NaTlS₂ in R3̄m by r²SCAN -> volume 22.2 Å³ per atom
AcGaH in Cmcm by r²SCAN -> density 7.64 g/cm³, cohesive energy 3.59 eV/atom, states at Fermi level 0.475 per eV per atom